1T-PtS2 was studied in HSE06+SOC, where its undoped Seebeck coefficient (c, 600 K) equals -174 μV/K. Within HSE06+SOC, BiCa2Ba2PO in I4mm is found to have a undoped Seebeck coefficient (a, 300 K) of -7 μV/K and a undoped Seebeck coefficient (a, 600 K) of 1 μV/K. Within r2SCAN+SOC, Cd5TeSe4 in P3m1 (remark: The undoped crystal's own electrons and holes change the coefficient by 10 μV/K or more up to 10¹⁹ per cm³ at 600 K and up to 10¹⁹ at 900 K, and the second set's often at heavier doping and lower temperature too. Those values, of which some even have their sign reversed, hang on the gap, and on giving electrons and holes the same relaxation time. r2SCAN usually makes a gap too narrow. HSE06 gives these bands a gap of 0.58 eV) is found to have a undoped Seebeck coefficient (c, 300 K) of -494 μV/K, a undoped Seebeck coefficient (c, 600 K) of -304 μV/K and a undoped Seebeck coefficient (c, 900 K) of -238 μV/K. BaLaCuTe2Se in Cmcm was studied in HSE06+SOC, where its undoped Seebeck coefficient (b, 600 K) equals -70 μV/K. the Ca-Mg-Bi compound CaMg2Bi2 in P-3m1 was studied in HSE06+SOC, where its undoped Seebeck coefficient (300 K) equals 6 μV/K. PrPt2 in Fd-3m was studied in HSE06, where its undoped Seebeck coefficient (300 K) equals 6 μV/K, its undoped Seebeck coefficient (600 K) equals 16 μV/K and its undoped Seebeck coefficient (900 K) equals 24 μV/K. Within r2SCAN+SOC, the yttrium niobium nitride YNbN2 in P63/mmc (remark: The undoped crystal's own electrons and holes change the coefficient by 10 μV/K or more up to 10¹⁸ per cm³ at 300 K, up to 10¹⁹ at 600 K and up to 10²⁰ at 900 K, and the second set's often at heavier doping and lower temperature too. Those values hang on the gap, and on giving electrons and holes the same relaxation time. r2SCAN usually makes a gap too narrow. HSE06 gives these bands a gap of 0.35 eV) is found to have a undoped Seebeck coefficient (900 K) of -3 μV/K. LaTeF in P63/mmc was studied in HSE06+SOC, where its undoped Seebeck coefficient (a, 600 K) equals -209 μV/K and its undoped Seebeck coefficient (c, 600 K) equals -791 μV/K. Within HSE06+SOC, the rhenium phosphide ReP3 in Pnma is found to have a undoped Seebeck coefficient (300 K) of 13 μV/K, a undoped Seebeck coefficient (600 K) of -20 μV/K and a undoped Seebeck coefficient (900 K) of -37 μV/K. Sn2P2S6 in P21/c was studied in r2SCAN+SOC, where its undoped Seebeck coefficient (best conducting, 900 K) equals -670 μV/K and its undoped Seebeck coefficient (second, 900 K) equals -384 μV/K. Ge2As2Te5 in P-3m1 was studied in r2SCAN+SOC (remark: The undoped crystal's own electrons and holes change the coefficient by 10 μV/K or more up to 10¹⁸ per cm³ at 300 K, up to 10¹⁹ at 600 K and up to 10²⁰ at 900 K, and the second set's often at heavier doping and lower temperature too. Those values, of which some even have their sign reversed, hang on the gap, and on giving electrons and holes the same relaxation time. r2SCAN usually makes a gap too narrow. HSE06 gives these bands a gap of 0.37 eV), where its undoped Seebeck coefficient (a, 300 K) equals -37 μV/K, its undoped Seebeck coefficient (a, 600 K) equals -19 μV/K, its undoped Seebeck coefficient (a, 900 K) equals -38 μV/K and its undoped Seebeck coefficient (c, 900 K) equals 77 μV/K. Within r2SCAN+SOC, Bi2GeS4 in R-3m (remark: The undoped crystal's own electrons and holes change the coefficient by 10 μV/K or more up to 10¹⁸ per cm³ at 600 K and up to 10¹⁹ at 900 K, and the second set's often at heavier doping and lower temperature too. Those values hang on the gap, and on giving electrons and holes the same relaxation time. r2SCAN usually makes a gap too narrow. HSE06 gives these bands a gap of 0.73 eV) is found to have a undoped Seebeck coefficient (600 K) of -9 μV/K and a undoped Seebeck coefficient (900 K) of 11 μV/K.